Computed values

[PBEsol on rescaled r2SCAN geometries] excess argon atom in a-WN, in one cell, at the highest saddle of the easiest endless path, with nearby atoms W 2.22, N 2.35, N 2.41, W 2.47, N 2.54 Å away, without zero-point energy (remark: not checked against measurements; a most stable site has a host atom moved to another place, and a lower one may have been missed; for H in metallic glasses such barriers are mostly above the measured ones; a learned potential made the glass): activation energy for diffusion = 4.68 eV